Computed values

Cd2Th in P6/mmm by isotropic Eliashberg theory in PBEsol => superconducting Tc within the isotropic approximation to Eliashberg theory 1.2 K